Formula	Symmetry	Case	Method	Remark	Result	measured
tetragonal Ta5Mn3	P4/mmm, #123	uniaxial [001] strain of +0.75%	r²SCAN	-	calculated bandgap energy 0.00 eV	-
Fe5Ga	P4/mmm	-	PBEsol+DMFT	-	largest long-lived d-shell local moment in the paramagnetic state 1.999 μB; largest instantaneous d-electron local moment 2.436 μB	-
hexagonal TiMoSeTe3	P-6m2, #187	at the lattice parameters of NbMoSeTe3	HSE	-	density of states within about 0.4 eV of the Fermi energy 0.254 states/eV per atom	-
cubic CrBiO3	Pm-3m, #221	-	GGA-PBEsol	not the ground state	net magnetic moment μ 0.58 μ_B/atom	CrBiO3 (C2/c): saturation moment per atom = 0.01 μB (in a saturating field, approximate weak net moment of antiferromagnet, below 120 K)